Calculated properties

| compound | space group | system | method | remark | result |
|---|---|---|---|---|---|
| GeHfMn | P-62m, No. 189 | transition: Curie | r²SCAN disordered spins | - | TC^MFA (disordered spins) 1547 K |
| CdO6PdSe | P-31c, No. 163 | - | r²SCAN+rVV10 | - | G 63 GPa; E-modulus 165 GPa |
| BiInTe2 | R-3m, No. 166 | (10-17) facet | r²SCAN+rVV10 | - | surface formation energy 0.38 J/m^2 |
| TlBi2F7 | P21/c | - | HSE06 | - | computed smallest valence-to-conduction band separation at the same k-point 5.48 eV |
| LiCaFeN2 | P21/c | - | r²SCAN | - | heat of formation -0.76 eV per atom |
| CuIn3P2S2 | P-4m2, No. 115 | - | r²SCAN | - | computed band gap 0.29 eV |
| MoW3 | Fm-3m, No. 225 | - | r²SCAN | - | heat of formation -0.01 eV per atom |
| InScTe3 | P3m1, No. 156 | - | HSE06 | - | computed smallest valence-to-conduction band separation at the same k-point 1.39 eV; computed Eg (with SOC) 0.82 eV |
| calcium tetraboride | P4/mbm, No. 127 | (211) facet | r²SCAN | - | work function Φ 4.01 eV |
| Al2SnO5 | Pnnm | - | HSE06 | - | V/N 12.5 Å³ per atom |
| Gd6NiTe2 | P-62m | - | r²SCAN | - | crystallographic density Dx 8.44 g/cm³; energy relative to the most stable decomposition products -2 meV per atom; cohesion energy 4.50 eV per atom; electronic density of states at the Fermi level N(EF) 0.67 per eV per atom |
| high-temperature monoclinic bismuth orthophosphate | - | - | HSE06 | - | computed smallest valence-to-conduction band separation at the same k-point 5.58 eV |
| wurtsalt N2ZnZr | - | - | r²SCAN | - | net magnetic moment μ 0.00 μB/atom |
| NiScSn | Pnma, No. 62 | - | r²SCAN | - | bulk modulus B 109 GPa |
| Sr3FeO6 | P21/c | - | r²SCAN | the magnetic order is undecided | net magnetic moment μ 0.40 μB/atom |
| Cs2AgMnCl6 | I4/mmm | - | HSE06 | the magnetic order is undecided | net magnetic moment μ 0.00 μB/atom |
| AsCuMg | P4/nmm, No. 129 | (111) facet | r²SCAN | - | surface formation energy 0.64 J/m^2 |
| SrCa2N2 | P-3m1 | - | HSE06 | - | computed smallest valence-to-conduction band separation at the same k-point 2.94 eV |
| Mn5O13Sr5 | P4/m, No. 83 | - | r²SCAN | - | max. atomic moment 3.09 μB; magnetization 0.00 T; energy gain of the FM state over the most stable alternative spin configuration -36 meV per magnetic atom |
| Cs2Se3 | Cmc21 | - | r²SCAN+rVV10 | - | crystallographic density Dx 4.51 g/cm³; energy relative to the most stable decomposition products -35 meV per atom; cohesion energy 2.95 eV per atom |
| Zr5TiN6 | C2/m | - | r²SCAN | - | V/N 11.7 Å³ per atom |
| Ba3AsN | Pm-3m | - | AFQMC on the volume (against r²SCAN) | - | volume correction ΔV/V from AFQMC -0.2 % |
| Ba4Nb4O11 | P4/mmm, No. 123 | - | r²SCAN+DMFT at 600 K, paramagnetic | - | effective mass enhancement from dynamical mean-field theory 1.24; instantaneous on-site magnetic moment m_inst (DMFT) 1.568 μB; DMFT gap in the paramagnetic phase 0.0 eV |
| CeNi6Zn6 | Immm | (110) surface, no spin | r²SCAN | - | surface formation energy 1.54 J/m^2 |